Q: What does RPBE ΔSCF on r2SCAN+rVV10 geometries give for a surface O atom (bonded to 3 Ti, and to Al of the adsorbate; level with the adsorbate-free surface's top heavy atom) beside intact adsorbed AlEt3 on TiN(111) with a mixed O/OH termination (O:OH = 2:1) filling all sites of the next N layer (θ = 1.08 nm⁻²) (remark: its lab check passed, but had no case like this; an idealized termination)?
A: The O 1s BE (vs. E_F, one-point calibration to experiment) is 530.73 eV.

Task: estimate the RPBE on rescaled rev-vdW-DF2 geometries result for Pt in place of one Al atom 2.7 Å below the Al-terminated γ-TiAl(110) surface (indices of the four-atom cell) (remark: the same calculation in rev-vdW-DF2 missed its lab check on pure metals).
Answer: E_sub (Pt replacing Al, solid Pt and Al as references) -1.25 eV and segregation energy E_seg with respect to the same type of site at a depth of 5.5 Å (negative if this site is favoured) -0.09 eV

Q: What does rev-vdW-DF2//r2SCAN+rVV10 give for H2 adsorbed on a full inhibitor layer of benzotriazole (bound by benzotriazole + OH* → C6H4N3* + H2O; 3.6 per nm²) on amorphous Al2O3 film surface with an areal OH density of 7.2/nm² (A = 1.11 nm² per cell) (remark: r2SCAN+rVV10 missed its lab check on layers' densities and losses; includes a surface proton's move; one patch of a glass that a learned potential made; the slab has a lower form)?
A: The molecular ΔE_ads (negative for binding) is -0.17 eV.

Q: What does rev-vdW-DF2 give for SiICH3* → SiCH3* + I* on Si-terminated TiSi(210) (b < c < a) (remark: not checked against measurements)?
A: The energy of reaction with all species adsorbed separately is 0.13 eV.

Task: estimate the r2SCAN+rVV10 result for the etch step H2O2(g) → H2O (near the surface, with no covalent bond to it) + O (on the site's own Ge and its neighbour Si), with the surface's Ge-Si (the named bond) parted (the first reaction of H2O2 near the Ge-Si dimer bond of (*Si)2(*SiH)GeH; Ge in place of the reacting Si atom) on Si(100)-(2×1) slab fully H-capped at the dimers, one H per dimer atom (surface area of 1.18 nm² per cell) (remark: not checked against measurements).
Answer: adsorption energy of the reactant in the initial state, negative when bound -0.24 eV and reaction energy ΔE_r from the isolated reactants to the product -4.69 eV

Task: estimate the PBE0-D3(BJ)//ωB97X-D3(BJ) result for the gas-phase dissociative ionization e⁻ + InMe2(StBu) → InMe(StBu) + CH3⁺ + 2 e⁻ (remark: not checked against measurements).
Answer: E_th (thermochemical, 0 K) 12.53 eV

Task: estimate the r2SCAN meta-GGA result for a Zn atom (neighbours O at 1.82, 1.84 and 2.23 Å; nearest metal Zn at 3.05 Å; 2.23 Å from the defect) at an O vacancy (charge +2; the missing O was bonded to 1 Ga and 3 Zn; nearest metals Ga at 2.1 Å, Zn at 2.2 Å, Zn at 2.4 Å, Zn at 3.1 Å and Zn at 3.1 Å) in amorphous Ga-Zn oxide (Ga:Zn = 1:2) (remark: not checked against measurements; a learned potential made the glass; without the cell's charged background, about 0.2 eV higher per unit of positive charge; with the core hole its sign may differ).
Answer: ΔE_B(Zn 1s, initial state) with respect to the pristine-film Zn average 1.39 eV and initial-state zinc 1s core-electron binding energy minus that of the same atom without the defect 1.16 eV

Task: estimate the r2SCAN+rVV10 result for Ru(EtCp)2 adsorbed on 4H-SiC(0001), with one OH on each top Si atom (coverage 1.02 per nm², intact) (remark: an idealized termination).
Answer: E_def(surface) 0.02 eV, adsorbate deformation energy 0.02 eV, adsorbate-surface interaction energy E_int at the adsorbed geometry -0.76 eV and nonlocal correlation contribution to the adsorption energy (dispersion) -0.62 eV

Q: What does r2SCAN+rVV10 give for t-phase Hf0.5Zr0.5O2 (P42/nmc) with 6.25% Sb (cation-site basis) and 1.56% compensating O vacancies (O-site basis) (zero stress, one Hf15Zr15Sb2O63 special quasirandom structure (SQS)) (remark: the tetragonal cell is distorted, and is tetragonal only on average)?
A: The cell volume per cation is 33.76 Å^3.

Task: estimate the DD-r2SCAN result for a Ta_i center in monoclinic HfO2 (P21/c, No. 14) (total magnetic moment 1 μB for q = 0 and 0 μB for q = -1) (remark: such barriers missed their lab check, and real ones can be far lower).
Answer: classical barrier for electron capture at charge state 0 (configuration-coordinate diagram) 0.05 eV and Marcus electron-capture barrier, q = 0 0.05 eV

Task: estimate the r2SCAN meta-GGA result for t-phase ZrO2 (P42/nmc) with 6.25% Ba (cation-site basis) and 3.12% compensating O vacancies (O-site basis) (ε_xx = ε_yy = 0% referred to the polar phase's (001) plane, this phase's own lowest-energy orientation, one SQS realization, Zr30Ba2O62) (remark: not checked against measurements; the tetragonal cell is distorted, and is tetragonal only on average).
Answer: shortest lattice parameter of the pseudocubic cell 5.072 Å, intermediate pseudo-cubic cell parameter 5.197 Å and long-axis lattice parameter of the pseudocubic cell 5.331 Å

Q: What does HSE06 hybrid DFT give for a Cr_Ga center in monoclinic Ga2O3 (ground-state configuration in each charge state) (remark: the supercell may bias an open shell's anisotropy; not checked against measurements)?
A: The (+1/0) charge transition level above the VBM at -1.5% hydrostatic volume change is 1.243 eV, the (+1/0) charge transition level above the VBM at +1.5% hydrostatic volume change is 1.161 eV, the ε(+1/0) − E_VBM at -2% biaxial (001) strain is 1.300 eV, the ε(+1/0) − E_VBM at +2% biaxial (001) strain is 1.010 eV, the ε(+1/0) − E_VBM under [100] uniaxial stress at -1% strain is 1.225 eV and the ε(+1/0) − E_VBM under [100] uniaxial stress at +1% strain is 1.177 eV.

Task: estimate the PBEsol (partly with r2SCAN force constants) + T-matrix and Boltzmann transport result for a Sb_Be center in bromellite (BeO) (charge state +1, free-carrier scattering neglected, defect concentration 1 × 10²⁰ cm⁻³, T = 300 K, RTA) (remark: the same calculation in r2SCAN missed its lab check on dopants that give free carriers; the defect's scattering is probably a little low).
Answer: frequency at which the cumulative κ_L reaches 50% of its total 10 THz and phonon mean free path at 50% cumulative thermal conductivity 30 nm

Task: estimate the r2SCAN+rVV10 result for the reaction C5H9O2* + H2O → tBuCOOH + OH* at a full inhibitor layer of pivalic acid (bound by tBuCOOH + NH2* → C5H9O2* + NH3; 3.4 per nm²) on a-Si3N4 with 4.3 NH2/nm² and 4.3 NH/nm² (A = 1.16 nm² per cell) (remark: this method missed its lab check on layers' densities and losses; a higher saddle may lie on the way; its edge-sharing tetrahedra may be unusually reactive; one patch of a glass that a learned potential made; the slab has a lower form).
Answer: activation barrier relative to the adsorbed state 0.99 eV and energy of the transition state with respect to the separated reactants 0.53 eV

Q: What does transition-state theory on PBE0-D3(BJ) give for the gas-phase reaction SiH2Cl2 → SiHCl + HCl (remark: not checked against measurements; the saddle lies below the separated products)?
A: The log10(k∞/s⁻¹) at 200 °C is -16.9, the log10(k∞/s⁻¹) at 300 °C is -11.4 and the log10(k∞/s⁻¹) at 400 °C is -7.6.

Task: estimate the RPBE ΔSCF on r2SCAN+rVV10 geometries result for an N atom (bonded to 2 H and C, and to Al of the surface) of intact adsorbed tBuNH2 on clean NiAl(110) (θ = 1.08 nm⁻²) (remark: not checked against measurements).
Answer: core-level N 1s binding-energy shift (relative to N bonded to 2 H and C in gaseous tBuNH2, after adding the adsorbate-free surface's work function) 0.00 eV

Q: What does optB88-vdW//rev-vdW-DF2 give for a (301) slab of cubic CoSi (P213, No. 198) (outer planes as cut: Co/Co/Co/Si at depths of 0.0/0.1/0.3/0.6 Å) (remark: not checked against measurements)?
A: The surface energy (at mid-range chemical potentials) is 2.63 J/m^2.

Task: estimate the r2SCAN meta-GGA result for an In atom (bonded to 5 O; 3.33 Å from the defect) at an O vacancy holding one H (charge +1; as H on metal; the missing O was bonded to 2 Ga and 1 Zn; nearest metals Ga at 1.8 Å, Zn at 2.1 Å, Ga at 2.3 Å, Zn at 2.9 Å and In at 3.2 Å) in amorphous 2:1:2 indium-gallium-zinc oxide (remark: not checked against measurements; a learned potential made the glass; without the cell's charged background, about 0.2 eV higher per unit of positive charge; with the core hole its sign may differ).
Answer: ΔE_B(In 1s, initial state) with respect to the pristine-film In average 0.37 eV and initial-state indium 1s core-electron binding energy minus that of the same atom without the defect -0.06 eV

Q: What does r2SCAN meta-GGA give for Nb at the Σ5 (210)[001] symmetric tilt grain boundary in bcc Mo (substituting for Mo 2.4 Å from the boundary plane, one solute atom per 0.89 nm²) (remark: this method missed its lab check)?
A: The energy change on moving the solute from a substitutional site in bulk Mo to the segregation site is 0.10 eV.

Q: What does DFT-LDA give for Pca2₁ Hf0.5Zr0.5O2 with 6.25% Y on cation sites, compensated by vacancies on 1.56% of O sites (one Hf15Zr15Y2O63 quasi-random supercell as a single-domain (001) film, equibiaxial strain of 0%, Voigt axes set with 1 on the long axis and 3 on the polarization vector counted from the fluorite structure) (remark: not checked against measurements)?
A: The effective thin-film piezoelectric coefficient d33,f (substrate-clamped, along the surface normal) is -4.02 pm/V.

Task: estimate the B2GP-PLYP-D3(BJ)//ωB97X-D3(BJ) result for the gas-phase ion-pair formation e⁻ + AlMe2(vinyl) → AlMe2⁺ + C2H3⁻ + e⁻ (remark: not checked against measurements).
Answer: E_th (thermochemical, 0 K) 9.40 eV

Q: What does HISS give for a regular C–C bond in the near-interface region of SiO2-covered 4H-SiC polar surfaces (structural model 4) (1.1 Å into the 4H-SiC from interface 1, the Si face, (0001), of 4H-SiC against SiO2, at a site bonded to 1 C + 3 Si) (remark: one site in one model; the defect moves or rebonds away from this site; the same calculation in HSE06 missed its lab check)?
A: The position of the +2/0 charge transition level relative to the valence-band maximum of 4H-SiC is 0.29 eV.

Task: estimate the transition-state theory on r2SCAN+rVV10 result for the reaction HfI4 → HfI3* + I* at a full inhibitor layer of acetic acid (bound by AcOH → C2H3O2* + ½ H2; 6.7 per nm²) on Cu (111), bare (surface cell area 1.48 nm², p = 10 Pa) (remark: not checked against measurements; a higher saddle may lie on the way; from a constrained structure, not a true saddle; the inhibitors move aside, over an unknown barrier; the top may be a constrained point on the way into the layer; with estimated vibrations).
Answer: log10 of the prefactor of the reaction from the adsorbed state in s⁻¹ at 250 °C 12.1 and log10 of the first-order rate constant for reaction of the adsorbed species, in s⁻¹, at 250 °C 6.7

Task: estimate the rev-vdW-DF2 result for BO_ads on iridium (211).
Answer: net atoms-in-molecules (AIM) charge of the adsorbate -0.18 e, adsorption-induced work function change at a coverage of one adsorbate per 1.09 nm² 0.09 eV and top harmonic vibrational frequency of the adsorbed species 1123 cm^-1

Q: What does DFT (PBEsol) give for Ti_5 cluster on uncovered β-Mo2N(001) (unreacted on the surface) (remark: the same calculation in r2SCAN+rVV10 missed its lab check; rests on an intact structure that is metastable against reacting with the surface)?
A: The energy of the heaped or upright form less the flat-lying form is 0.68 eV.

Q: What does LAK on r2SCAN geometries give for an O atom (bonded to 2 In and 2 Zn; 3.67 Å from the defect) (the lower in coupling of 2 such) at interstitial H (charge +1; as a hydroxyl; nearest metals Zn at 2.5 Å, Zn at 2.5 Å, In at 2.8 Å, In at 2.8 Å and Ga at 2.9 Å) in amorphous InGaZnO4 of low density (5.24 g/cm³) (remark: such values missed their lab check; a learned potential made the glass; includes a lasting rearrangement of the glass)?
A: The ¹⁷O quadrupolar coupling constant C_Q is 0.92 MHz.

Task: estimate the HSE06 hybrid DFT result for wurtzite AlN carrying Zn on the cation sublattice at 8.33% site occupancy and O on the anion sublattice at 8.33% site occupancy (zero stress, one Al44Zn4N44O4 special quasirandom structure (SQS)) (remark: the same calculation in r2SCAN+rVV10 missed its lab check).
Answer: thickness-mode electromechanical coupling coefficient kt² 6.7 %

Q: What does r2SCAN+rVV10 give for Zn adatom on a free-standing 1T-PtSe2 monolayer containing a single top-layer Se vacancy (initial adsorption site, atom arriving from below) (remark: this method missed its lab check)?
A: The height above the mid-plane of the sheet is -1.97 Å.

Task: estimate the B2GP-PLYP-D3(BJ)//ωB97X-D3(BJ) result for gaseous Mo(NtBu)H2⁻ (quartet, anion of: (tert-butylimido)dihydridomolybdenum).
Answer: ΔE_elec (doublet − quartet) 0.11 eV

Task: estimate the r2SCAN+rVV10//rev-vdW-DF2 result for the dissociation of adsorbed AlH(CH3)Br into adsorbed Al(CH3)Br and H on the Al/Sc-terminated Al3Sc(111) surface (remark: the same calculation in rev-vdW-DF2 missed its lab check).
Answer: transition-state energy relative to the adsorbed reactant 0.01 eV and transition-state energy relative to the gas-phase reactant -1.94 eV

Q: What does DFT (PBEsol) give for Co on an interfacial Si site (coincidence interface, Si-terminated CoSi2(111) / N-terminated WC-type TaN(0001)) (0.86 nm² per antisite atom, 7:12 surface unit cells, rotation angle 10.9°, misfit strains of -2.2% and -2.2% taken up by TaN) (remark: not checked against measurements; an idealized interface, with no sites tried inside the TaN; a lower structure may exist; the clean interface may be only metastable; the antisite atom relaxes over 1 Å off that site)?
A: The minimum segregation energy over all sites, relative to a substitutional site in bulk CoSi2 (negative if bound) is -0.55 eV.

Q: What does r2SCAN meta-GGA give for the (21-31) twin boundary in hcp Ru with Si solute (replacing Ru at the most open boundary site, coverage of one solute atom per 0.93 nm²) (remark: this method missed its lab check)?
A: The energy change on moving the solute from a substitutional site in bulk Ru to the segregation site is -0.56 eV.